the gas-phase dissociative electron attachment e⁻ + Sr(allyl)2 → Sr(allyl)⁻ + allyl was studied in B2GP-PLYP-D3(BJ)//ωB97X-D3(BJ) (remark: not checked against measurements), where its thermochemical threshold energy at 0 K equals 1.63 eV.